First-principles data

According to r2SCAN molecular dynamics, the Si recoil in elemental silicon [Fd-3m] (bonded to 4 Si, 144-atom cell at 0 K, kicked along [0.33 0.32 1], 30° from pointing at a bonded neighbour, on a line that passes 1.2 Å from the Si atom 2.0 Å ahead, one trajectory after a recoil of 24.8 eV) (remark: from the last frame, without relaxing) has a final number of silicon vacancies (V_Si) of 1, a number of displaced atoms remaining (interstitial, off-site or antisite) of 1, a like-atom replacement count of 2 and a final PKA distance d_final from its starting site of 5.2 Å.